Computed values

When an O atom (bonded to 2 Si at 1.67 to 1.68 Å with an angle of 168°; 1.7 Å from the defect's centre; 2.5 Å into the amorphous SiO2 from the Si/SiO2 interface at the channel's upper face) at interstitial H (charge +1; 1.0 Å into the amorphous SiO2 from the Si/SiO2 interface at the channel's upper face) in a stack of ZrO2/SiO2 on Si(001) is calculated with HSE06 (remark: one small model of the interface), the ground-state IAO charge of O is -0.91 e.
When an O atom (bonded to 2 Si at 1.62 Å with an angle of 138°; 3.3 Å from the defect's centre; 0.3 Å into the amorphous HfO2 from the SiO2/HfO2 interface nearest the channel's lower face) at interstitial H (charge +1; 1.2 Å into the amorphous HfO2 from the SiO2/HfO2 interface nearest the channel's lower face) in a stack of HfO2/SiO2 on Si(110) is calculated with HSE06 (remark: one small model of the interface), the ground-state IAO charge of O is -0.92 e.
We ran HSE06 on an O atom (bonded to 3 In at 2.03 to 2.16 Å; 3.0 Å from the defect's centre; 4.2 Å into the amorphous In2O3 from the interface) at an O vacancy (charge 0; 1.3 Å into the amorphous In2O3 from the interface) in a stack of a-HfO<sub>2</sub>/a-In<sub>2</sub>O<sub>3</sub> stack (remark: one small model of the interface) and found that its ground-state IAO charge of O is -0.84 e.
We ran HSE06 on an O atom (bonded to 2 Ga at 1.91 to 2.02 Å and 2 In at 2.17 to 2.48 Å; 4.4 Å from the defect's centre; 4.4 Å into the amorphous InGaZnO4 from the interface) at an O vacancy (charge +2; 0.9 Å into the amorphous InGaZnO4 from the interface) in a stack of a-HfO<sub>2</sub>/a-InGaZnO<sub>4</sub> stack (remark: one small model of the interface; includes a wider rearrangement of the stack) and found that its ground-state IAO charge of O is -0.80 e.
When an O atom (bonded to 2 Si at 1.64 Å with an angle of 123°; 2.6 Å from the defect's centre; 1.7 Å into the amorphous SiO2 from the interface at the C face (000-1) of 4H-SiC) at an O vacancy (charge 0; 4.3 Å into the amorphous SiO2 from the interface at the C face (000-1) of 4H-SiC) in a stack of SiO2 on the polar faces of 4H-SiC is calculated with HSE06 (remark: one small model of the interface), the ground-state IAO charge of O is -0.89 e.
We ran HSE06 on an added O atom (bonded to 1 H at 0.96 Å and 1 Si at 1.62 Å with an angle of 118°; 2.7 Å into the amorphous SiO2 from the interface) at a Si dangling bond (backed by three O) with added OH (charge 0; 2.6 Å into the amorphous SiO2 from the interface) in a stack of SiO2 on Si(001) (remark: one small model of the interface) and found that its ground-state IAO charge of O is -0.85 e.
When an O atom (bonded to 2 Si at 1.64 to 1.65 Å with an angle of 115°; 4.7 Å from the defect's centre; 1.4 Å into the amorphous SiO2 from the interface) at an O vacancy (charge 0; 5.2 Å into the amorphous SiO2 from the interface) in a stack of SiO<sub>2</sub> over Si<sub>3</sub>N<sub>4</sub> is calculated with HSE06 (remark: one small model of the interface), the ground-state IAO charge of O is -0.89 e.
We ran HSE06 on an O atom (bonded to 1 W at 1.82 Å, 1 Ga at 1.94 Å and 1 In at 2.40 Å; bonded to the added W; 2.5 Å into the amorphous InGaZnO4 from the interface) at W on Ga's site with added F (charge +2; at the interface) in a stack of amorphous Al2O3 on amorphous InGaZnO4 (remark: one small model of the interface; includes a wider rearrangement of the stack; atoms move off their sites) and found that its ground-state IAO charge of O is -0.69 e.
We ran HSE06 on an O atom (bonded to 2 Si at 1.61 to 1.68 Å with an angle of 148°; 3.4 Å from the defect's centre; 0.5 Å into the amorphous SiO2 from the interface) at a Si dangling bond (backed by two Si and one Ge) (charge -1; 0.6 Å into the Si0.75Ge0.25 from the interface) in a stack of nitrided SiO<sub>2</sub> on Si<sub>0.75</sub>Ge<sub>0.25</sub>(110) strained in-plane to match Si (remark: one small model of the interface) and found that its ground-state IAO charge of O is -0.90 e.
We ran HSE06 on an O atom (bonded to 1 Si at 1.64 Å, 1 Hf at 2.16 Å and 1 Zr at 2.21 Å; 3.0 Å from the defect's centre; 0.1 Å into the orthorhombic Hf0.5Zr0.5O2 from the interface) at an O vacancy with added H (charge +1; 0.8 Å into the orthorhombic Hf0.5Zr0.5O2 from the interface) in a stack of (100)-oriented orthorhombic Hf<sub>0.5</sub>Zr<sub>0.5</sub>O<sub>2</sub> on amorphous SiO<sub>2</sub> (remark: one small model of the interface; the alloy is an ordered stand-in) and found that its ground-state IAO charge of O is -0.85 e.
We ran HSE06 on an O atom (bonded to 1 H at 0.98 Å, 1 Si at 1.68 Å and 1 Hf at 2.33 Å; bonded to the added H; 1.5 Å into the amorphous SiO2 from the interface) at an O vacancy with added 2 H (charge +4; 0.1 Å into the amorphous SiO2 from the interface) in a stack of monoclinic HfO2(001) on amorphous SiO2 (remark: one small model of the interface; the passivant doesn't stay bonded at the defect) and found that its ground-state IAO charge of O is -0.81 e.
When an O atom (bonded to 3 Zr at 2.00 to 2.21 Å; 4.8 Å from the defect's centre; 2.4 Å into the amorphous ZrO2 from the interface) at interstitial H (charge -1; 4.0 Å into the amorphous ZrO2 from the interface) in a stack of a-ZrO<sub>2</sub>/a-Al<sub>2</sub>O<sub>3</sub> stack is calculated with HSE06 (remark: one small model of the interface; includes a wider rearrangement of the stack), the ground-state IAO charge of O is -0.76 e.